Calculated properties

individual Cu adatom at the Co(0001) B-step with triangular microfacets; RPBE (remark: the same calculation in r2SCAN+rVV10 missed its lab check on barriers; a lower route may have been missed); downhill exchange barrier at the step, from the upper edge 0.438 eV